Compound  Case  Functional  Remark  Result
bare anatase TiO2(101)  Cl atom (in Cl3Si; bonded to Si) of reacted SiCl4 (split into Cl3Si (on O and Ti) and Cl (on Ti)), coverage 0.86 per nm²  HSE06 ΔSCF on r2SCAN+rVV10 geometries  not checked against measurements; other products may be lower  Cl 2p3/2 binding energy minus that of Cl bonded to Si in gaseous SiCl4 -1.16 eV
adsorbate-free Cu (111) facet  Cl atom (bonded to Si, and to Cu of the surface; one of 2 alike) of intact adsorbed SiCl3, surface coverage 1.14 nm⁻²  PBEsol ΔSCF on r2SCAN+rVV10 geometries  not checked against measurements  Cl 2p3/2 binding energy shift relative to Cl bonded to H in gas-phase HCl (work function of the adsorbate-free surface added) -3.51 eV
fluorinated wurtzite ZnO(10-10), with 11.9 F per nm²  Cl atom (in Cl3Ti; bonded to Ti; one of 2 alike) of reacted TiCl4 (split into Cl3Ti (on F, O and Zn) and Cl (on Zn)), coverage 0.75 per nm²  PBEsol ΔSCF on r2SCAN+rVV10 geometries  not checked against measurements; the surface is metastable, as it has a lower form; other products may be lower  Cl 2p3/2 binding energy minus that of Cl bonded to Ti in gaseous TiCl4 -0.73 eV
adsorbate-free W (110) facet  Cl atom (bonded to Si) of intact adsorbed SiH2Cl2, surface coverage 0.88 nm⁻²  RPBE ΔSCF on r2SCAN+rVV10 geometries  not checked against measurements; at best metastable, as a reacted form is lower  Cl 2p3/2 binding energy shift relative to Cl bonded to Si in gas-phase SiH2Cl2 (work function of the adsorbate-free surface added) -2.58 eV
hydroxylated (001) surface of monoclinic HfO2 with 7.6 bridging OH groups per nm²  Cl atom (in Cl2Hf; bonded to Hf) of the adsorbed product of the step O-H* + O-HfCl3* → (O)2HfCl2* + HCl (earlier: HfCl4 binds at O-H and loses Cl as HCl), surface coverage 0.95 nm⁻²  r2SCAN ΔSCF on r2SCAN+rVV10 geometries  not checked against measurements; the product may have lower forms  Cl 2p3/2 binding energy minus that of Cl bonded to Hf in gaseous HfCl4 -2.41 eV; initial-state contribution to the Cl 2p3/2 core-level shift relative to Cl bonded to Hf in gas-phase HfCl4 -1.48 eV; screening contribution to the Cl 2p3/2 binding energy shift with respect to Cl bound to Hf in gaseous HfCl4 -0.93 eV
adsorbate-free Ru (0001) facet  Cl atom (in Cl4W; bonded to W, and to Ru of the surface; one of 3 alike) of reacted WCl6 (split into Cl4W (on Ru) and 2 × Cl (on Ru)), surface coverage 0.99 nm⁻²  PBEsol ΔSCF on r2SCAN+rVV10 geometries  not checked against measurements; other products may be lower  Cl 2p3/2 binding energy shift relative to Cl bonded to W in gas-phase WCl6 (work function of the adsorbate-free surface added) -1.58 eV
bare monoclinic ZrO2(-111)  Cl atom (bonded to 2 Zr of the surface) of reacted SiMeCl3 (split into CH3Cl2Si (on O and Zr) and Cl (on Zr)), coverage 0.75 per nm²  r2SCAN ΔSCF on r2SCAN+rVV10 geometries  not checked against measurements; other products may be lower  core-level Cl 2p3/2 binding-energy shift (relative to Cl bonded to Si in gaseous SiMeCl3) -2.94 eV; initial-state part of the Cl 2p3/2 shift (relative to Cl bonded to Si in gaseous SiMeCl3) -1.18 eV; final-state (screening) part of the Cl 2p3/2 shift (relative to Cl bonded to Si in gaseous SiMeCl3) -1.76 eV
clean, distorted cubic TaN(100) surface  Cl atom (bonded to W, and to Ta of the surface; Cl-W 2.51 Å, Cl-surface Ta 2.46 Å; one of 2 alike) of intact adsorbed WCl5, surface coverage 0.65 nm⁻²  RPBE ΔSCF on r2SCAN+rVV10 geometries  not checked against measurements; the thin slab distorts; the surface is metastable, as it has a lower form; the slab is probably too thin, so it may be 0.4 eV off  Cl 2p3/2 binding energy shift relative to Cl bonded to H in gas-phase HCl (work function of the adsorbate-free surface added) -4.94 eV
adsorbate-free Ir (111) facet  Cl atom (bonded to W) of intact adsorbed WCl5, surface coverage 0.98 nm⁻²  PBEsol ΔSCF on r2SCAN+rVV10 geometries  not checked against measurements; a charge-transfer final state, so the main line may lie higher  Cl 2p3/2 binding energy shift relative to Cl bonded to H in gas-phase HCl (work function of the adsorbate-free surface added) -3.92 eV
bare Rh(111)  Cl atom (bonded to 3 Rh of the surface) of reacted NbCl5 (split into Cl4Nb (on Rh) and Cl (on Rh)), coverage 1.01 per nm²  r2SCAN ΔSCF on r2SCAN+rVV10 geometries  not checked against measurements; other products may be lower  ΔEB(Cl 2p3/2) + Φ(adsorbate-free surface), relative to the average over 5 Cl bonded to Nb in gaseous NbCl5 -2.12 eV; initial-state part of the Cl 2p3/2 shift (relative to Cl bonded to Nb in gaseous NbCl5, a mean over 5 such atoms, after adding the adsorbate-free surface's work function) 0.67 eV; final-state (screening) part of the Cl 2p3/2 shift (relative to Cl bonded to Nb in gaseous NbCl5, a mean over 5 such atoms, after adding the adsorbate-free surface's work function) -2.79 eV
low-cristobalite SiO2 (101) facet carrying trimethylsilyloxy groups at 2.4/nm² and OH at 2.4/nm²  Cl atom (bonded to Ta; Cl-Ta 2.32 Å; one of 4 alike) of intact adsorbed TaCl5, surface coverage 0.61 nm⁻²  HSE06 ΔSCF on r2SCAN+rVV10 geometries  not checked against measurements; one of several forms of this termination  EB(Cl 2p3/2) minus mean EB of the 5 Cl bonded to Ta in gaseous TaCl5 -2.06 eV
clean α-Al2O3(0001)  Cl atom (bonded to Al of the surface) of the adsorbed product of the step SiCl3* → SiCl2* + Cl* (earlier: Si2Cl6 dissociates at its bond to SiCl3; SiCl3 = trichlorosilyl), surface coverage 0.73 nm⁻²  r2SCAN ΔSCF on r2SCAN+rVV10 geometries  not checked against measurements; the product may have lower forms  Cl 2p3/2 binding energy minus that of Cl bonded to Si in gaseous Si2Cl6 -2.80 eV; initial-state contribution to the Cl 2p3/2 core-level shift relative to Cl bonded to Si in gas-phase Si2Cl6 -2.15 eV; screening contribution to the Cl 2p3/2 binding energy shift with respect to Cl bound to Si in gaseous Si2Cl6 -0.65 eV
β-Si3N4 (0001) surface without adsorbates  Cl atom (in Cl2HSi; bonded to Si, and to Si of the surface) of reacted SiHCl3 (split into Cl2HSi (on N and Si) and Cl (on Si)), surface coverage 0.67 nm⁻²  HSE06 ΔSCF on r2SCAN+rVV10 geometries  not checked against measurements; the surface is metastable, as it has a lower form; other products may be lower  Cl 2p3/2 binding energy minus that of Cl bonded to Si in gaseous SiHCl3 -0.10 eV
bare (10-10) face of AlN  Cl atom (in Cl4Si2; bonded to Si, and to Al of the surface; one of 2 alike) of reacted Si2Cl6 (split into Cl4Si2 (on Al and N) and 2 × Cl (on Al)), surface coverage 1.08 nm⁻²  PBEsol ΔSCF on r2SCAN+rVV10 geometries  not checked against measurements; other products may be lower  Cl 2p3/2 binding energy minus that of Cl bonded to Si in gaseous Si2Cl6 -0.94 eV
Si(100)-(2×1), with one F on each dimer atom  Cl atom (bonded to Al) of intact adsorbed AlMe2Cl, coverage 0.85 per nm²  HSE06 ΔSCF on r2SCAN+rVV10 geometries  not checked against measurements; at best metastable, as a reacted form is lower  EB(Cl 2p3/2) minus EB of Cl bonded to Al in gaseous AlMe2Cl -0.96 eV
bare Pt(111)  Cl atom (in Cl2Ti; bonded to Ti; one of 2 alike) of the adsorbed product of the step TiCl3* → TiCl2* + Cl* (earlier: TiCl4 dissociates at its bond to Cl), coverage 0.94 per nm²  RPBE ΔSCF on r2SCAN+rVV10 geometries  not checked against measurements; the program warned about the relaxation's electronic state; the product may have lower forms  Cl 2p3/2 binding energy shift relative to Cl bonded to Ti in gas-phase TiCl4 (work function of the adsorbate-free surface added) -2.43 eV
CoSi2(111) (bare, Si-Co-Si termination)  Cl atom (bonded to W, and to Si of the surface; one of 3 alike) of intact adsorbed WCl5, surface coverage 0.91 nm⁻²  RPBE ΔSCF on r2SCAN+rVV10 geometries  not checked against measurements; may be in another magnetic state; at best metastable, as a reacted form is lower  Cl 2p3/2 binding energy shift relative to Cl bonded to H in gas-phase HCl (work function of the adsorbate-free surface added) -3.54 eV
bare (110) face of NiAl  Cl atom (bonded to W, and to Ni of the surface) of intact adsorbed WCl6, surface coverage 1.08 nm⁻²  r2SCAN ΔSCF on r2SCAN+rVV10 geometries  not checked against measurements; partly dissociated, with a bond stretched by over 18%; may be in another magnetic state; at best metastable, as a reacted form is lower  Cl 2p3/2 binding energy shift relative to Cl bonded to W in gas-phase WCl6 (work function of the adsorbate-free surface added) -2.05 eV; Cl 2p3/2 BE shift, initial-state part (adsorbate-free surface WF added, reference: Cl bonded to W in gas-phase WCl6) 0.22 eV; electronic relaxation part of the work-function-corrected chlorine 2p3/2 XPS shift vs. Cl attached to W in WCl6 vapour (Φ of the adsorbate-free surface added) -2.27 eV
hydroxylated (0001) surface of hexagonal La2O3 with 10.0 OH groups per nm²  Cl atom (in AlClHO; bonded to Al; accepting an H bond from O) of the adsorbed product of the step O-AlMeCl* + H2O → O-AlCl(OH)* + CH4 (earlier: AlMe2Cl monomer binds at O-H and loses Me as CH4), surface coverage 0.83 nm⁻²  HSE06 ΔSCF on r2SCAN+rVV10 geometries  not checked against measurements; one of several forms of this termination; the surface is metastable, as it has a lower form; the product may have lower forms; a little less sure, as it converged slowly  EB(Cl 2p3/2) minus EB of Cl bonded to Al in gaseous AlMe2Cl -2.35 eV
hydroxylated rutile SnO2(110), 4.7 OH_t and 4.7 OH_b per nm²  Cl atom (in Cl5Si2; bonded to Si; one of 5 alike) of the adsorbed product of the step O-H* + Si2Cl6 → O-Si(SiCl3)Cl2* + HCl (SiCl3 = trichlorosilyl), surface coverage 0.78 nm⁻²  r2SCAN ΔSCF on r2SCAN+rVV10 geometries  not checked against measurements; the product may have lower forms  Cl 2p3/2 binding energy minus that of Cl bonded to Si in gaseous Si2Cl6 -1.20 eV; initial-state contribution to the Cl 2p3/2 core-level shift relative to Cl bonded to Si in gas-phase Si2Cl6 -0.36 eV; screening contribution to the Cl 2p3/2 binding energy shift with respect to Cl bound to Si in gaseous Si2Cl6 -0.84 eV
GaN(10-10) surface with every topmost Ga capped by one NH2 and every topmost N by one H  Cl atom (no bond to the surface; accepting 5 H bonds from N) of reacted HCl (split into Cl (with no bond to the surface) and H (on N)), surface coverage 1.01 nm⁻²  PBEsol ΔSCF on r2SCAN+rVV10 geometries  not checked against measurements; other products may be lower  Cl 2p3/2 binding energy minus that of Cl bonded to H in gaseous HCl -5.91 eV
gaseous tantalum pentachloride (TaCl5)  Cl atom (bonded to Ta; Cl-Ta 2.32 Å; one of 2 alike), molecule in vacuo  all-electron r2SCAN ΔSCF on r2SCAN+rVV10 geometries  its lab check passed, but lacked some of these elements  Cl 2p3/2 binding energy minus that of Cl bonded to H in gaseous HCl -1.80 eV
β-Ga2O3 (010) surface without adsorbates  Cl atom (bonded to 2 Ga of the surface; one of 2 alike) of reacted Si2Cl6 (split into Cl4Si2 (on O) and 2 × Cl (on Ga)), surface coverage 0.73 nm⁻²  r2SCAN ΔSCF on r2SCAN+rVV10 geometries  not checked against measurements; the surface is metastable, as it has a lower form; other products may be lower  Cl 2p3/2 binding energy minus that of Cl bonded to Si in gaseous Si2Cl6 -1.17 eV; initial-state contribution to the Cl 2p3/2 core-level shift relative to Cl bonded to Si in gas-phase Si2Cl6 0.22 eV; screening contribution to the Cl 2p3/2 binding energy shift with respect to Cl bound to Si in gaseous Si2Cl6 -1.39 eV
bare (100) face of MgO  Cl atom (in Cl3Ti; bonded to Ti; Cl-Ti 2.27 Å) of the adsorbed product of the step TiCl4 → TiCl3* + Cl*, surface coverage 0.71 nm⁻²  r2SCAN ΔSCF on r2SCAN+rVV10 geometries  not checked against measurements; the product may have lower forms  Cl 2p3/2 binding energy minus that of Cl bonded to Ti in gaseous TiCl4 -3.30 eV; initial-state contribution to the Cl 2p3/2 core-level shift relative to Cl bonded to Ti in gas-phase TiCl4 -2.33 eV; screening contribution to the Cl 2p3/2 binding energy shift with respect to Cl bound to Ti in gaseous TiCl4 -0.97 eV